Calculated properties

* rhombohedral barium metatitanate, +0.75% [11-20] uniaxial strain: revTPSS theoretical minimum vertical band gap 2.937 eV [experiment: unstrained BaTiO3 (P4mm): smallest direct gap 3.05 eV (298 K, optical absorption)]
* orthorhombic ZrTiGe2O8 [Immm]: DD-r2SCANH theoretical minimum vertical band gap 3.847 eV